Computed values

Compound & Case & Functional & Q_Bader(Ce), mean [e] & Q_Bader(Zr), mean [e] & Q_Bader(O), mean [e] \\
\hline
tetragonal (P42/nmc) ZrO2 with Ce on 12.5% of the cation sites & clamped to the polar phase's (111) plane at 0% biaxial strain, in its own lowest orientation, one quasi-random Zr28Ce4O64 cell & r2SCAN+rVV10 & 2.41 & 2.70 & -1.33 \\